DFT results

According to HSEsol, Ta3Mo2 (#139) (remark: without LO-TO splitting) has a highest phonon wavenumber at q = 0 (without LO–TO splitting) of 242 1/cm.

According to HSE06 hybrid DFT, MgHg2Zn3S6 (#156) (at 1 GPa) (remark: without LO-TO splitting) has a highest phonon wavenumber at q = 0 (without LO–TO splitting) of 393 1/cm.

At the r2SCAN meta-GGA level, K2TlVSe4 (#121) (at 0.5 GPa) (remark: without LO-TO splitting) shows a highest phonon wavenumber at q = 0 (without LO–TO splitting) of 376 1/cm.

According to SOGGA11, blue gold (AuIn2) (+0.75% uniaxial strain along [110]) (remark: without LO-TO splitting) has a highest phonon wavenumber at q = 0 (without LO–TO splitting) of 124 1/cm.